Simulation summary

Sc3TaCo4 (P4/mmm, tetragonal), under biaxial strain of +1% in the (001) plane
functional: OFR2
density of states within about 0.2 eV of the Fermi energy: 0.929 states/eV per atom